Computed values

Task: estimate the DFT (r2SCAN) result for Pt substituting for Si (Pt$_{Si}$) in zinc-blende Si$_{0.5}$Ge$_{0.5}$ (atomically ordered alloy, net magnetization 1 μB/cell (q = +1), 2 μB/cell (q = 0)) (remark: the same atoms are lower as another defect; the spin is unsure; such energies were too low in their lab check).
Answer: vertical optical emission energy, conduction band to defect, charge +1 before capture 0.49 eV, vertical optical transition energy for electron ionization at q = 0 0.58 eV, vertical luminescence energy for valence-band hole capture, initial defect charge 0 0.19 eV and optical ionization energy (vertical) for hole detrapping from charge +1 0.29 eV

Q: What does HISS give for interstitial Nb (Nb$_{i}$) in diamond cubic silicon (N↑ − N↓ equivalent to 2 μB at q = +1 and 1 μB at q = 0) (remark: such values missed their lab check)?
A: The vertical optical emission energy, conduction band to defect, charge +1 before capture is 0.48 eV, the vertical optical transition energy for electron ionization at q = 0 is 0.66 eV, the vertical luminescence energy for valence-band hole capture, initial defect charge 0 is 0.76 eV and the optical ionization energy (vertical) for hole detrapping from charge +1 is 0.94 eV.

Task: estimate the HISS result for the Si–vacancy complex (Si$_{Ga}$–V$_{As}$) in zinc-blende gallium(III) arsenide [F$\bar{4}$3m] (total magnetic moment 0 μB for q = +2 and 1 μB for q = +1, metastable configuration at q = +2) (remark: one charge is never the lowest (negative U); the pair isn't bound at some charges; such values missed their lab check).
Answer: vertical optical emission energy, conduction band to defect, charge +2 before capture 0.46 eV and optical ionization energy (vertical) for hole detrapping from charge +2 1.25 eV

Q: What does DD-r2SCAN give for technetium at the hafnium position in monoclinic hafnium dioxide (net spin 1 μB at charge -4 and 0 μB at charge -5) (remark: one charge is never the lowest (negative U); such values missed their lab check)?
A: The vertical optical emission energy, conduction band to defect, charge -4 before capture is 0.07 eV and the vertical optical transition energy for electron ionization at q = -5 is 1.82 eV.

Task: estimate the HISS result for the vacancy–H complex (V$_{O}$–H$_{i}$) in bixbyite indium(III) oxide [Ia$\bar{3}$] (N↑ − N↓ equivalent to 0 μB at q = +3 and 1 μB at q = +2) (remark: one charge is never the lowest (negative U); the pair isn't bound at some charges; the host also self-traps holes; such values missed their lab check).
Answer: vertical luminescence energy for valence-band hole capture, initial defect charge +2 2.18 eV

Q: What does DD-r2SCAN give for Ir on Al's site in alpha-Al2O3 [R-3c] (net spin 1 μB at charge -1 and 2 μB at charge -2) (remark: one charge is never the lowest (negative U); the spin is unsure; such values missed their lab check)?
A: The vertical optical emission energy, conduction band to defect, charge -1 before capture is 0.18 eV, the vertical optical transition energy for electron ionization at q = -2 is 4.07 eV, the vertical luminescence energy for valence-band hole capture, initial defect charge -2 is 6.07 eV and the optical ionization energy (vertical) for hole detrapping from charge -1 is 9.97 eV.

Q: What does DD-r2SCAN give for S substituting for O (S$_{O}$) in IGZO (InGaZnO$_4$) [P2/m] (cation-ordered structure, O site coordinated by 1 Ga + 3 In, average distance 2.15 Å, total magnetic moment 1 μB for q = +5 and 0 μB for q = +4, metastable configuration for q = +4) (remark: it has rearranged away from the named sites; one charge is never the lowest (negative U); an unsure charge correction; such values missed their lab check)?
A: The vertical optical emission energy, conduction band to defect, charge +5 before capture is 1.53 eV and the optical ionization energy (vertical) for hole detrapping from charge +5 is 2.55 eV.

Task: estimate the DFT (r2SCAN) result for Cl substituting for C (Cl$_{C}$) in 4H-silicon carbide (h configuration on the C sublattice, M(q = +3) = 0 μ_B, M(q = +2) = 1 μ_B, with the q = +3 state metastable) (remark: such energies were too low in their lab check).
Answer: vertical optical emission energy, conduction band to defect, charge +3 before capture 0.95 eV, vertical optical transition energy for electron ionization at q = +2 1.90 eV, vertical luminescence energy for valence-band hole capture, initial defect charge +2 0.71 eV and optical ionization energy (vertical) for hole detrapping from charge +3 1.66 eV

Q: What does DFT (r2SCAN) give for a Ga monovacancy (V$_{Ga}$) in β-gallium(III) oxide (4-coordinate Ga site, mean Ga–O bond length 1.84 Å, spin-only moments 2 μB (charge -1) and 1 μB (charge -2), charge -2 in a higher-lying local minimum) (remark: one charge is never the lowest (negative U); such energies were too low in their lab check)?
A: The vertical optical emission energy, conduction band to defect, charge -1 before capture is 0.88 eV and the vertical optical transition energy for electron ionization at q = -2 is 2.56 eV.

Q: What does hybrid DFT (HSE06) give for interstitial F (F$_{i}$) in monoclinic zirconium dioxide [P2$_1$/c] (total magnetic moment 2 μB for q = +1 and 1 μB for q = 0, metastable configuration at q = 0) (remark: the same atoms are lower as another defect; such energies were too low in their lab check)?
A: The vertical optical emission energy, conduction band to defect, charge +1 before capture is 3.07 eV.

Task: estimate the DFT (r2SCAN) result for a Zn monovacancy (V$_{Zn}$) in wurtzite zinc(II) oxide (N↑ − N↓ equivalent to 1 μB at q = -1 and 0 μB at q = -2) (remark: such energies were too low in their lab check).
Answer: vertical optical emission energy, conduction band to defect, charge -1 before capture 0.41 eV, vertical optical transition energy for electron ionization at q = -2 0.93 eV, vertical luminescence energy for valence-band hole capture, initial defect charge -2 0.33 eV and optical ionization energy (vertical) for hole detrapping from charge -1 0.85 eV

Task: estimate the DD-r2SCAN result for As on O's site in alpha-quartz SiO2 [P3221] (net spin 0 μB at charge +1 and 1 μB at charge 0) (remark: the spin is unsure; a lower electronic state was found; a lower state was found; such values missed their lab check).
Answer: vertical optical emission energy, conduction band to defect, charge +1 before capture 5.58 eV, vertical optical transition energy for electron ionization at q = 0 7.64 eV, vertical luminescence energy for valence-band hole capture, initial defect charge 0 2.94 eV and optical ionization energy (vertical) for hole detrapping from charge +1 5.00 eV